Computed values

Cs3CuGe4 (space group Pmmn) by DFT (r2SCAN) -> conduction-band effective mass 0.63 m_0
Ga4Al3P3As4 (space group Imm2) by revTPSS -> conduction-band effective mass 0.31 m_0
Cl1 Cs1 Ge1 O6 (space group P312), uniaxial strain ∥ [11-20]: +0.8% by optB88-vdW -> conduction-band effective mass 0.65 m_0
La2 S1 Te2 (space group R-3m) by r2SCAN+D3(BJ) -> conduction-band effective mass 0.58 m_0
thortveitite-type magnesium pyroarsenate, uniaxial strain ∥ [010]: +2% by mTASK -> conduction-band effective mass 0.51 m_0
Br1 Ca2 I3 (space group P-3m1) by DFT (r2SCAN) (remark: doubtful: two programs disagree under PBEsol) -> conduction-band effective mass 0.41 m_0
K2NiF4-type calcium orthogermanate (space group I4/mmm), (001) in-plane biaxial strain of -0.75% by DFT (PBEsol) -> conduction-band effective mass 0.44 m_0
C4H16Cl6N2Pt (space group Immm), at 2 GPa by r2SCAN+D3(BJ) (remark: doubtful) -> conduction-band effective mass 1.24 m_0
Al3 As1 Ga4 P6 (space group R3m), (10-10) biaxial strain, ε∥ = +1%, ε⊥ = 0 by DFT (r2SCAN) (remark: doubtful) -> conduction-band effective mass 0.38 m_0
C7H3ClN2O2 (space group P-1), 6 GPa by HSE06+D3(BJ) -> conduction-band effective mass 3.17 m_0
Cd1 I3 (space group C2) by DFT (r2SCAN) (remark: doubtful) -> conduction-band effective mass 1.25 m_0
MgSc2GeO6 (space group R3) by DFT (r2SCAN) -> conduction-band effective mass 0.94 m_0
Ba3Sb2P (space group P-62m) by DFT (PBEsol) (remark: doubtful: the gap is so narrow that the bands may be inverted) -> conduction-band effective mass 0.14 m_0
Cd2Mg4S5Se (space group P3m1) by DFT (r2SCAN) -> conduction-band effective mass 0.27 m_0
Ga3 In1 N4 (space group R3m), sheared by +4.5% between the [0001] and [1-100] axes by DFT (PBEsol) -> conduction-band effective mass 0.09 m_0
Cl5 H1 Si2 (space group P21/c), uniaxial strain ∥ [001]: +2.4% by rVV10 (remark: doubtful) -> conduction-band effective mass 1.96 m_0